Formula & Space group & Case & Method & Calculated E$_{g}$ (with SOC) [eV] & Calculated bandgap bowing coefficient b [eV] \\
\hline
Cu$_{2}$ZnSiSe$_{1.5}$S$_{2.5}$ & Pmn2$_{1}$, #31 & random mixed crystal & HSE & 2.26 & 0.14 \\